Simulation summary

At the PBEsol on HSE06 geometries level, a defect pair of an Al-on-Ga substitution and a Ca-on-Ga substitution (Al(Ga)–Ca(Ga)) in monoclinic Ga2O3 (charge 0, spin 1/2, on the Ga site with 6 O at a mean 2.00 Å and the Ga site with 6 O at a mean 2.00 Å, about C1 symmetry, nucleus: Ca with 6 O at 2.14 to 2.32 Å, part of the defect, 2.32 Å from the atom with the most spin) (remark: the isotropic part lacks core polarization) shows a ⁴³Ca Fermi contact coupling of 2.28 MHz and an anisotropic ⁴³Ca hyperfine constant b (A∥ = a + 2b) of -0.07 MHz.
According to DD-PBE0 on HSE06 geometries, a defect pair of a Ca-on-Ga substitution and a N vacancy (Ca(Ga)–V(N)) in gallium nitride GaN (charge +1, spin 1/2, about Cs symmetry, nucleus: Ca with 3 N at 2.21 to 2.25 Å, part of the defect, 3.21 Å from the atom with the most spin) (remark: the isotropic part lacks core polarization) has a ⁴³Ca Fermi contact coupling of -39.1 MHz and an anisotropic ⁴³Ca hyperfine constant b (A∥ = a + 2b) of -5.26 MHz.
At the HSE06 hybrid DFT level, a defect pair of a Ca-on-Al substitution and a N vacancy (Ca(Al)–V(N)) in aluminum nitride AlN (charge -1, spin 1/2, about C1 symmetry, nucleus: Ca with 4 N at 2.20 to 2.95 Å, part of the defect, 2.94 Å from the atom with the most spin) (remark: the isotropic part lacks core polarization) shows a ⁴³Ca Fermi contact coupling of -2.36 MHz and an anisotropic ⁴³Ca hyperfine constant b (A∥ = a + 2b) of -3.14 MHz.
At the PBEsol on HSE06 geometries level, a defect pair of a Ca-on-Y substitution and a N-on-O substitution (Ca(Y)–N(O)) in cubic Y2O3 (#206) (charge +1, spin 1/2, on the Y site with 6 O at a mean 2.28 Å, about C1 symmetry, nucleus: Ca with 5 O at 2.27 to 2.33 Å and 1 N at 2.36 Å, part of the defect, 2.36 Å from the atom with the most spin) (remark: the isotropic part lacks core polarization) shows a ⁴³Ca Fermi contact coupling of 1.19 MHz and an anisotropic ⁴³Ca hyperfine constant b (A∥ = a + 2b) of -1.17 MHz.
At the DD-PBE0 on HSE06 geometries level, a defect pair of a Ca-on-Al substitution and an interstitial H atom (Ca(Al)–H(i)) in α-Al2O3 (#167) (charge -1, spin 1/2, about C1 symmetry, nucleus: Ca with 6 O at 2.07 to 2.29 Å, part of the defect, 2.71 Å from the atom with the most spin) (remark: this charge is never the stable one; the isotropic part lacks core polarization) shows a ⁴³Ca Fermi contact coupling of 1.40 MHz and an anisotropic ⁴³Ca hyperfine constant b (A∥ = a + 2b) of -0.12 MHz.
At the PBEsol on HSE06 geometries level, Ca on Hf's site next to Ta on Hf's site in monoclinic HfO2 (P21/c) (charge -2, spin 1/2, about C1 symmetry, nucleus: Ca with 7 O at 2.21 to 2.42 Å, part of the defect, 3.28 Å from the atom with the most spin) (remark: the isotropic part lacks core polarization) shows a ⁴³Ca Fermi contact coupling of -0.08 MHz and an anisotropic ⁴³Ca hyperfine constant b (A∥ = a + 2b) of -0.12 MHz.